Simulation summary

compound, symmetry, case, theory, atomic volume [Å³ per atom]
CaAl2S4, I422, +0.8% uniaxial strain along [100], r2SCAN meta-GGA, 22.1